Within SevenNet-0+D3(BJ) (machine-learned potential), monoclinic SrZn$_{2}$Cl$_{6}$ in C2/m is found to have a volume of 27.4 Å³/atom.